First-principles data

Task: estimate the DFT-r2SCAN result for Sn at the Sb position (site 3 of 3) in Ga$_7$As$_2$Sb$_5$ (No. 119) (1 of 10 replaced).
Answer: lattice parameter a 4.227 Å, lattice constant c 42.35 Å, average distance from the impurity site to the 4 nearest atoms 2.622 Å and change in average atomic volume 0.033 %

Q: What does DFT-r2SCAN give for Pd at the Cu position in YbCuSb (No. 194) (1 of 8 replaced)?
A: The lattice parameter a is 4.436 Å, the lattice constant c is 7.920 Å, the average distance from the impurity site to the 3 nearest atoms is 2.628 Å and the change in average atomic volume is 0.874 %.